crystal; symmetry; system; theory; remark; result
unsupported (101) nanosheet comprising 8 cationic layers of orthorhombic Pca21-ZrO2; -; polar c direction, ε∥ = +3% (biaxial), both faces bare; HSE06 on r2SCAN+rVV10 geometries; "not checked against measurements; it may have no barrier to the lower form; only metastable; the k-mesh can miss a band edge"; "electron affinity (from the bulk band edge, polarization's positive face) 1.08 eV; electron affinity (from the bulk band edge, polarization's negative face) 2.06 eV"
gas-phase dissociation InMe2(CH2tBu) → InMe(CH2tBu) + CH3; -; -; B2GP-PLYP-D3(BJ)//ωB97X-D3(BJ); not checked against measurements; bond dissociation energy at 0 K 2.63 eV
Ir(cyclo[CCHCHCHCH])(cod)* → Ir(cod)* + cyclo[CCHCHCHCH]* on Ir(211); -; cod: 1,5-cyclooctadiene; harmonic transition-state theory on optB88-vdW//rev-vdW-DF2; "the same calculation in rev-vdW-DF2 missed its lab check on barriers; no saddle, and the path may rise further"; "log10 of the forward rate constant in s⁻¹ (200 °C) 6.5; log10 of the forward rate constant in s⁻¹ (300 °C) 7.6; log10 of the forward rate constant in s⁻¹ (400 °C) 8.4; log10 of the backward rate constant in s⁻¹ (300 °C, per site at unit coverages) 4.9"
Al; Fm-3m; Mg-O pair (Mg on Al's site and interstitial O), 108-site supercell, 4.39 Å apart, sharing 1 host neighbour, O beside 4 Al; DFT-r2SCAN; -; "change in the relaxation volume on pairing 0.4 Å³; largest displacement of a host atom 0.15 Å; Bader charge of Mg 1.50 e; shortest Mg-Al distance 2.77 Å; displacement of Mg off the lattice site 0.03 Å; Bader charge of O -1.86 e"
low-density amorphous InGaZnO4 (4.75 g/cm³); -; "O atom (bonded to 1 In and 2 Ga; 2.93 Å from the defect) at an O vacancy holding one H (charge +1; as H on metal; the missing O was bonded to 1 In, 2 Ga and 1 Zn; nearest metals Ga at 1.9 Å, Ga at 2.2 Å, In at 2.3 Å, Zn at 2.5 Å and Ga at 3.0 Å)"; DFT-r2SCAN; "not checked against measurements; a learned potential made the glass; without the cell's charged background, about 0.2 eV higher per unit of positive charge; with the core hole its sign may differ"; "initial-state O 1s binding-energy shift (relative to its element's mean in the defect-free film) -0.04 eV; initial-state O 1s binding-energy shift (relative to the same atom without the defect) 0.21 eV"
gas-phase reaction Ca(NEt2)2 → CaH(NEt2) + EtN=CHMe; -; -; CCSD(T)//PBE0-D3(BJ); not checked against measurements; reaction enthalpy at 298 K 161.6 kJ/mol
aqueous Sn-O scission with OH⁻ as the etching species (Sn(OH)3-OSn(OH)3 cluster for SnO2); -; 1 M etchant, +6 explicit H2O, hydrolytic cleavage; ωB97M-V/C-PCM//B3LYP-D4; "this method missed its lab check; the change with temperature is unreliable; rough, as its top isn't a saddle; the metal has fewer neighbors than in many solids, so may react far more easily than its film; the metal may hold too few waters; ωB97M-V's barriers on metals are below measured ones; forms with a further bridge, which can be much lower, were left out"; log10 of the Eyring rate per bond in s⁻¹ (80 °C, 1 mol/L of etchant) 6.9
P21/c monoclinic phase of HfO2 with Ba dopants at 3.12% of cation sites and charge-neutralizing O vacancies at 1.56% of sites; -; polar-phase (001) in-plane lattice, ε∥ = -2%, this phase in its lowest-energy epitaxial orientation, single quasirandom Hf31BaO63 supercell; r2SCAN+rVV10; -; "effective coordination number of Ba 5.8; mean bond length of Ba 2.531 Å; effective coordination number of Hf 6.6; mean bond length of Hf 2.106 Å; effective coordination number of O 3.3; mean bond length of O 2.107 Å"
the intermediate in the aqueous oxidation of the Ga-N bond of GaCl2(H2O)-NH2 (a cluster model of GaN) by H2O2; -; "3 further explicit waters, etchant at 1 mol/L, multistep oxidation; at this point: with the bond whole and a new group other than water on the metal"; B3LYP-D4/C-PCM; -; Ga-N distance (bond to the leaving group) 1.975 Å
gaseous SnMe3(NHMe)⁺; -; doublet, cation of: trimethyl(methylamido)tin; ωB97X-D3(BJ); -; zero-point energy 4.394 eV
GaAs; -; F dopant on an As site, charge +1, spin 1/2, about Cs symmetry, nucleus: Ga with 4 As at 2.45 to 2.47 Å, 4.06 Å from the atom with the most spin; r2SCAN on HSE06 geometries; "this charge is never the stable one; the isotropic part lacks core polarization; in a test radical the isotropic part was over 25% off the all-electron value"; "isotropic ⁶⁹Ga hyperfine coupling a 103 MHz; axial ⁶⁹Ga hyperfine coupling b (A∥ = a + 2b) 5.34 MHz"
BBr3 on clean Cu(111); -; adsorbed without dissociation, 1.14/nm²; r2SCAN+rVV10; "this method missed its lab check; at best metastable, as a reacted form is lower in r2SCAN+rVV10"; adsorption energy (negative if bound) -1.36 eV
zircon-type HfSiO4; -; Ti dopant on a Hf site, ground-state configuration in each charge state; DD-r2SCAN; not checked against measurements; "relaxation volume (charge -1, Fermi level at the valence band top) -0.7 Å³; relaxation volume (charge -1, Fermi level at the conduction band bottom) -4.6 Å³"
(101)-oriented α-cristobalite SiO2 with 4.9 single surface silanol groups per square nanometer; -; "etch step (*CH2)2(*O)SiF + HF(g) → (*CH2)2SiF2 + *OH (HF breaking the Si-O back bond; CH2 in place of two of the site's O neighbours), 1.63 nm² slab model"; r2SCAN+rVV10; this method missed its lab check on barriers; "activation barrier (from the adsorbed state) 1.74 eV; transition-state energy (relative to the separated reactants) 1.04 eV; reverse barrier 1.22 eV"
amorphous mixed oxide of indium, gallium and zinc in the atomic proportions 3:1:1; -; "O atom (bonded to 2 In and 1 Ga; 2.81 Å from the defect) at an O vacancy (charge +2; the missing O was bonded to 3 In; nearest metals In at 2.6 Å, In at 2.6 Å, In at 2.7 Å, In at 3.1 Å and In at 3.5 Å)"; LAK on r2SCAN geometries; "such values missed their lab check; a learned potential made the glass"; quadrupole coupling C_Q of ¹⁷O -5.09 MHz
interstitial F in a stack of orthorhombic Hf0.5Zr0.5O2 between TiN(111) electrodes with 5.6 more O per nm²; -; 2.4 Å from the outermost atomic plane of the electrode at interface 1, 6.3×10¹³ cm⁻²; DFT-HSE06; "one site in one model; run without spin; only its sign was checked against measurements"; shift of the electron barrier (positive if the effective work function rises) 0.19 eV
[Cu(C2H6O2)(H2O)5]²⁺ complex in water; -; "octahedral, doublet, ligand bound by 1 alcohol OH, protonated at alcohol O and coordinated alcohol O; ligand, in any protonation state: ethylene glycol"; B3LYP-D4/C-PCM with no outer waters; -; "bond length from Cu to the ligand's alcohol OH 2.354 Å; shortest bond length from Cu to water 2.019 Å; longest bond length from Cu to water 2.296 Å"
Al_Hf at the 180° domain wall on (010) in polar orthorhombic HfO2 (space group Pca2_1); -; tetragonal order parameter of opposite sign on the two sides, polar layers in registry, local Pbca stacking, charge q = -1, defect at (0, 0, 0) referred to the nonpolar parent cell, 53 Å² of wall per defect, wall moves by O shifting across the cation plane; PBEsol on r2SCAN+rVV10 geometries; "not checked against measurements; uncorrected for its images' field, which can attract the wall"; "barrier for the wall to step through the defect (easier direction) 0.668 eV; barrier for the wall to step through the defect (harder direction) 0.861 eV; highest overall climb for the wall to pass the defect (easier direction) 1.014 eV; highest overall climb for the wall to pass the defect (harder direction) 1.018 eV"
cubic diamond (C); -; F on a lattice site, spin-polarized, total moment 0 μB at charge state +1 and 1 μB at charge state 0; DD-r2SCAN; "other motions may carry the capture; such barriers missed their lab check, and real ones can be far lower"; Marcus capture barrier (hole capture at charge 0) 0.78 eV
amorphous Ga2O3 (a-Ga2O3); -; "O atom (bonded to 3 Ga; 3.96 Å from the defect) at interstitial H (charge +1; as a hydroxyl; nearest metals Ga at 2.4 Å, Ga at 2.5 Å, Ga at 2.6 Å, Ga at 2.6 Å and Ga at 2.7 Å)"; DFT-r2SCAN; "such values missed their lab check; a learned potential made the glass"; "quadrupole coupling C_Q of ¹⁷O 5.14 MHz; field-gradient asymmetry η 0.27"
the reaction SiClN(C(CH3)(NCH3))(CH3)* → Me-amd* + SiCl* on Ni/Si-terminated NiSi(111); -; Me-amd: N,N'-dimethylacetamidinate; harmonic transition-state theory on optB88-vdW//rev-vdW-DF2; "the same calculation in rev-vdW-DF2 missed its lab check on barriers; no saddle, as the path falls straight to the products"; "log10 of the forward rate constant in s⁻¹ (200 °C) 12.6; log10 of the forward rate constant in s⁻¹ (300 °C) 12.9; log10 of the forward rate constant in s⁻¹ (400 °C) 13.1; log10 of the backward rate constant in s⁻¹ (300 °C, per site at unit coverages) 5.9"
SrHfO3 perovskite (1 Ca_Hf + 1 O vacancy per 8 f.u.); -; stress-free P1 structure, lowest-energy arrangement identified; DFT-PBEsol; not checked against measurements; "lowest zone-center optical phonon (39-atom cell, no LO-TO splitting) 41 cm-1; highest zone-center optical phonon (39-atom cell, no LO-TO splitting) 811 cm-1"
[Cu(C5H5N)(H2O)2]⁺ in aqueous solution; -; "distorted T-shaped, singlet, ligand bound by 1 ring N; ligand, in any protonation state: pyridine"; ωB97M-V/SMD//B3LYP-D4 with no outer waters; -; "intrinsic atomic orbital charge on Cu 0.74 e; intrinsic atomic orbital charge on the pyridine ligand 0.13 e; mean intrinsic atomic orbital charge per water ligand 0.07 e; intrinsic atomic orbital charge on the most positive H 0.441 e"
BF3 on H-terminated Si0.5Ge0.5(100)-(2×1), with one H per dimer atom; -; adsorbed without dissociation, 0.82/nm²; ωB97M-V//r2SCAN+rVV10; "not checked against measurements; one random arrangement of the alloy"; adsorption energy (negative if bound) -0.23 eV